DFT results

r2SCAN+rVV10 gives a (130)-oriented CsLa2AgS4 surface (No. 63) a surface energy γ of 0.53 J/m^2. r²SCAN predicts that the (11-20) surface plane of MgHfO3 (magnesium hafnate) (No. 161) (alternative termination) has a surface energy γ of 1.83 J/m^2. r²SCAN predicts that a (20-1)-oriented Sr3In4Al2 surface (No. 8) has a surface energy γ of 0.63 J/m^2. r²SCAN predicts that the (010) surface of Sc3Co2Ge3 (Cmcm) has a surface energy γ of 1.15 J/m^2. r²SCAN predicts that the (10-2) surface of Mn2GaGe (P21) has a surface energy γ of 1.07 J/m^2. r²SCAN gives the (10-11) surface of Sr6CdHf(BO3)6 (R-3) a surface energy γ of 1.04 J/m^2. r²SCAN gives the (120) surface of Ti8ON3 (P2/m) a surface energy γ of 2.54 J/m^2. r²SCAN predicts that a (11-2)-oriented SrLaMgRuO6 surface (No. 7) (remark: may be polar) has a surface energy γ of 1.53 J/m^2.